Simulation summary

Formula; Case; Method; Remark; Energetically favored charge state with the Fermi level at the top of the valence band of amorphous InGa3Zn2O8 [e]; Stable charge state at the CBM of amorphous InGa3Zn2O8 [e]
tin substituting for gallium near the interface of amorphous Al2O3 on amorphous InGa3Zn2O8; within a-InGa3Zn2O8, 0.7 Å beyond interface 1, first shell of 4 O; TASK; "one site in one model; shallow levels aren't counted; includes a wider rearrangement of the stack"; 1; -1